{"compound": "gaseous GeH3(SH)⁻", "system": "doublet, anion of: (sulfanyl)germane", "method": "ωB97X-D3(BJ)", "remark": "the ion is at best metastable", "E_ZPE [eV]": 0.772, "min. harmonic vib. freq. [cm-1]": 146, "highest harmonic frequency [cm-1]": 2751}
{"compound": "gaseous Ni(NMe2)⁻", "system": "triplet, anion of: (dimethylamido)nickel", "method": "ωB97X-D3(BJ)", "remark": "a ground state's spin is unsure", "E_ZPE [eV]": 2.167}
{"compound": "gaseous Al(NEtMe2)", "system": "name: (ethyldimethylamine)aluminium", "method": "ωB97X-D3(BJ)", "E_ZPE [eV]": 4.128}
{"compound": "gaseous VS2", "system": "name: vanadium disulfide", "method": "ωB97X-D3(BJ)", "E_ZPE [eV]": 0.087}
{"compound": "gaseous SnCl(NH2)3⁺", "system": "doublet, cation of: triamidochlorotin", "method": "ωB97X-D3(BJ)", "E_ZPE [eV]": 2.077}
{"compound": "gaseous AlMe2(CH2tBu)⁺", "system": "doublet, cation of: dimethyl(neopentyl)aluminium", "method": "ωB97X-D3(BJ)", "E_ZPE [eV]": 5.995}
{"compound": "gaseous Mo(CO)(PMe3)⁻", "system": "doublet, anion of: carbonyl(trimethylphosphine)molybdenum", "method": "ωB97X-D3(BJ)", "remark": "a ground state's spin is unsure", "E_ZPE [eV]": 3.343}
{"compound": "gaseous SnF2(NH2)2", "system": "name: diamidodifluorotin", "method": "ωB97X-D3(BJ)", "E_ZPE [eV]": 1.500}
{"compound": "gaseous COI2⁺", "system": "doublet, cation of: diiodooxocarbon", "method": "ωB97X-D3(BJ)", "E_ZPE [eV]": 0.231}
{"compound": "gaseous HOCO", "system": "name: hydroxyformyl radical", "method": "ωB97X-D3(BJ)", "E_ZPE [eV]": 0.568}
{"compound": "gaseous SbMe2(iPr)", "system": "name: isopropyldimethylantimony", "method": "ωB97X-D3(BJ)", "E_ZPE [eV]": 4.545}
{"compound": "gaseous AuMe(N2)", "system": "name: (dinitrogen)(methyl)gold", "method": "ωB97X-D3(BJ)", "E_ZPE [eV]": 1.192, "min. harmonic vib. freq. [cm-1]": 90, "highest harmonic frequency [cm-1]": 3140}
{"compound": "gaseous CHFBr2⁺", "system": "doublet, rearranged, cation of: dibromofluoromethane", "method": "ωB97X-D3(BJ)", "E_ZPE [eV]": 0.558, "min. harmonic vib. freq. [cm-1]": 196, "highest harmonic frequency [cm-1]": 3193}
{"compound": "gaseous RuO2H2⁻", "system": "doublet, anion of: dihydridodioxoruthenium", "method": "ωB97X-D3(BJ)", "E_ZPE [eV]": 0.536, "min. harmonic vib. freq. [cm-1]": 264, "highest harmonic frequency [cm-1]": 2130}
{"compound": "gaseous GaMe2(nBu)⁻", "system": "doublet, anion of: butyldimethylgallium", "method": "ωB97X-D3(BJ)", "remark": "the ion is at best metastable", "E_ZPE [eV]": 5.204}
{"compound": "gaseous SiF3(SH)", "system": "name: trifluoro(sulfanyl)silane", "method": "ωB97X-D3(BJ)", "E_ZPE [eV]": 0.528, "min. harmonic vib. freq. [cm-1]": 138, "highest harmonic frequency [cm-1]": 2745}
{"compound": "gaseous MnCl(CO)4⁺", "system": "sextet, cation of: tetracarbonylchloromanganese", "method": "ωB97X-D3(BJ)", "E_ZPE [eV]": 0.782}
{"compound": "gaseous W(CO)4(N2)⁻", "system": "doublet, anion of: tetracarbonyl(dinitrogen)tungsten", "method": "ωB97X-D3(BJ)", "E_ZPE [eV]": 1.100}
{"compound": "gaseous Ni(CO)3(thf)⁻", "system": "doublet, in loosely held pieces, anion of: tricarbonyl(tetrahydrofuran)nickel", "method": "ωB97X-D3(BJ)", "E_ZPE [eV]": 3.852}
{"compound": "gaseous WMe3", "system": "name: trimethyltungsten", "method": "ωB97X-D3(BJ)", "E_ZPE [eV]": 2.826}
{"compound": "gaseous Se(OH)2⁻", "system": "doublet, anion of: dihydroxoselenium", "method": "ωB97X-D3(BJ)", "E_ZPE [eV]": 0.686, "min. harmonic vib. freq. [cm-1]": 116, "highest harmonic frequency [cm-1]": 3865}
{"compound": "gaseous SrF2⁻", "system": "doublet, anion of: strontium difluoride", "method": "ωB97X-D3(BJ)", "E_ZPE [eV]": 0.057}
{"compound": "gaseous CuO2⁻", "system": "triplet, anion of: copper dioxide", "method": "ωB97X-D3(BJ)", "E_ZPE [eV]": 0.098}
{"compound": "gaseous FeH2(CO)4", "system": "name: tetracarbonyldihydridoiron", "method": "ωB97X-D3(BJ)", "E_ZPE [eV]": 1.383}